formula, space group, system, functional, work function Φ [eV]
L12 Ir3Nb, -, "(100) slab, outermost layer NbIr, subsurface 2 Ir", DFT-r2SCAN, 4.96
lanthanum rhodium silicide LaRhSi, P213, "(111) slab, outermost layer Rh, subsurface 3 Si", DFT-r2SCAN, 4.04